Computed values

| Crystal | Case | Method | Mean bond distance of the stretching bonds [Å] |
|---|---|---|---|
| SiO2(101) (α-cristobalite, 4.9 single silanols/nm²) | band of the Si-O stretch of OH bonded to Si (mixed with the bend of OH bonded to Si; motion of the slab's own bonds; 6 modes per cell) at the reacting site before the step O-H* + SiMe3(NMe2) → O-SiMe3* + HNMe2, 1.6 nm² supercell | rev-vdW-DF2 | 1.645 |